{"compound": "tetragonal GaCo2Nb2Sb", "space_group": "I-42d, tetragonal", "system": "vanadium-for-niobium substitution, 1 out of 8", "method": "r²SCAN", "cell length a [Å]": 5.796, "lattice parameter c [Å]": 11.56, "average bond length at the dopant site (10 nearest neighbors) [Å]": 2.711, "ΔV_atom/V_atom [%]": -1.047}
{"compound": "Ti2CoZn", "space_group": "P4/mmm", "system": "(110) surface, 10.6 Å film", "method": "SOGGA", "magnetic moment per atom [μB per atom]": 0.16}
{"compound": "tetragonal Au2MgCa(110) surface", "space_group": "P4/mmm, tetragonal", "system": "12.1 Å thick layer", "method": "PBEsol", "workfunction [eV]": 3.42}
{"compound": "hexagonal Cu2Pt3Ca", "space_group": "P6/mmm, hexagonal", "system": "neutral calcium self-interstitial, 36-atom supercell, referenced to the pure elements", "method": "r2SCAN+D3(BJ)", "remark": "doubtful", "formation enthalpy [eV]": -0.22}
{"compound": "trigonal AlCu2(11-20) surface", "space_group": "P-3m1, trigonal", "system": "8.2 Å thick layer", "method": "r²SCAN", "mean nearest-neighbor separation [Å]": 2.477, "film thickness t from the outermost nuclear positions [Å]": 6.497, "minimum atomic pair distance r_min [Å]": 2.462}
{"compound": "InGa3PAs3", "space_group": "P1", "system": "(010) surface, 8.1 Å film", "method": "HSE06", "mean nearest-neighbor separation [Å]": 2.420, "film thickness t from the outermost nuclear positions [Å]": 6.909, "minimum atomic pair distance r_min [Å]": 2.342}
{"compound": "triclinic Be2GeSiAs2P2", "space_group": "P1, triclinic", "method": "r²SCAN", "ΔH_f [eV per atom]": -0.33}
{"compound": "MgCdZnSe3", "space_group": "P3m1", "system": "(11-20) surface, 4.2 Å film", "method": "PBEsol", "VBM depth below vacuum [eV]": 5.96}
{"compound": "tetragonal MoYO4", "space_group": "I41/amd, tetragonal", "method": "AM05", "electronic density of states near the Fermi level (within about 0.4 eV) [states/eV per atom]": 0.547, "spin polarization near E_F [%]": 54.61, "maximum local spin moment [Bohr magnetons]": 0.640}
{"compound": "orthorhombic calcium orthogermanate", "space_group": "Fddd, orthorhombic", "method": "r²SCAN", "average high-frequency dielectric constant": 3.111, "n_avg (long-wavelength limit, mean over directions)": 1.764}
{"compound": "U2SbN2", "space_group": "P-3m1", "method": "MACE-MPA-0 (machine-learned potential)", "ΔH_f [eV per atom]": -1.16}
{"compound": "cubic RhV15", "space_group": "Pm-3m, cubic", "system": "tungsten-for-vanadium substitution (site 4 of 4), 1 out of 30", "method": "r²SCAN", "electronic density of states near the Fermi level (within about 0.4 eV) [states/eV per atom]": 1.337}
{"compound": "tetragonal SrSiAs2(110) surface", "space_group": "I-42d, tetragonal", "system": "12.6 Å thick layer", "method": "PET-OMAD-S (machine-learned potential)", "γ_surf [J/m²]": 0.55}
{"compound": "WMoSSe3", "space_group": "P21/m", "system": "sheet, 2 layers", "method": "HSE06+D3", "mean nearest-neighbor separation [Å]": 2.447, "thickness t measured between outermost atomic centres [Å]": 9.826, "average layer spacing d_avg [Å]": 6.498}
{"compound": "In5Te6", "space_group": "C2/m", "system": "neutral Te vacancy (site 2 of 2), 33-atom cell, In-rich", "method": "HSE06", "remark": "doubtful: it includes the strain energy of another functional's geometry", "formation enthalpy [eV]": 0.78}
{"compound": "rhombohedral GaTi3O6", "space_group": "R3, rhombohedral", "method": "PBEsol", "mean atomic volume [Å³/atom]": 10.2}
{"compound": "YAgSn", "space_group": "P63mc", "system": "(10-10) surface, 4.0 Å film", "method": "HSE06", "remark": "doubtful", "workfunction [eV]": 3.97}
{"compound": "monoclinic Pt7MgSb2P2", "space_group": "C2/m, monoclinic", "system": "germanium-for-antimony substitution, 1 out of 8", "method": "PBEsol", "substitution energy [eV]": 0.46}
{"compound": "hexagonal InPdTi(10-10) surface", "space_group": "P63/mmc, hexagonal", "system": "4.0 Å thick layer", "method": "PBEsol", "γ_surf [J/m²]": 1.72}
{"compound": "orthorhombic Cu10Ni5Co", "space_group": "Cmmm, orthorhombic", "method": "r²SCAN", "mean atomic volume [Å³/atom]": 11.1}
{"compound": "tetragonal CoHf2N2(001) surface", "space_group": "I4/mmm, tetragonal", "system": "17.4 Å thick layer", "method": "LDA", "workfunction [eV]": 3.18}
{"compound": "tetragonal CoCrV4", "space_group": "P4/mmm, tetragonal", "method": "PBEsol", "mean atomic volume [Å³/atom]": 12.1}
{"compound": "Sr2LuBiO6", "space_group": "P21/c", "system": "(010) surface, 5.9 Å film", "method": "HSE12s+SOC", "calculated E_g [eV]": 2.83}
{"compound": "trigonal Al4Ga4TeSe7", "space_group": "P3m1, trigonal", "system": "zinc-for-gallium substitution (site 2 of 4), 1 out of 16", "method": "r2SCAN+D3(BJ)", "cell length a [Å]": 3.799, "lattice parameter c [Å]": 32.32, "average bond length at the dopant site (4 nearest neighbors) [Å]": 2.453, "ΔV_atom/V_atom [%]": -0.709}
{"compound": "AgCuF6", "space_group": "C2", "method": "PBEsol", "mean atomic volume [Å³/atom]": 12.1}
{"compound": "VNbO4", "space_group": "C2/m", "system": "(001) surface, 18.7 Å film", "method": "HSE06", "maximum local spin moment [Bohr magnetons]": 1.610}
{"compound": "rhombohedral titanium dichloride", "space_group": "R3m, rhombohedral", "system": "nanosheet, 4-layer slab", "method": "r2SCAN+rVV10", "remark": "doubtful", "VBM depth below vacuum [eV]": 4.39}
{"compound": "monoclinic NiCo3B4", "space_group": "Pm, monoclinic", "method": "PET-OMat-S (machine-learned potential)", "compression modulus [GPa]": 284}
{"compound": "orthorhombic Cu5Pt2Ge", "space_group": "Pbam, orthorhombic", "system": "silver-for-platinum substitution, 1 out of 8", "method": "HSE06", "electronic density of states near the Fermi level (within about 0.4 eV) [states/eV per atom]": 0.249}
{"compound": "monoclinic Nb2FeS6", "space_group": "Cm, monoclinic", "method": "r2SCAN+D3(BJ)", "ΔH_f [eV per atom]": -1.02}
{"compound": "rhombohedral Ge3Si4", "space_group": "R-3m, rhombohedral", "system": "neutral silicon vacancy (site 4 of 4), in the silicon-rich limit, using a cell of 42 atoms", "method": "SevenNet-l3i5 (machine-learned potential)", "formation enthalpy [eV]": 1.90}
{"compound": "In2Ga2BAs5", "space_group": "I-4m2", "method": "HSE06", "calculated max. energy gap near E_F [eV]": 0.557, "calculated E_LUMO − E_HOMO [eV]": 0.557}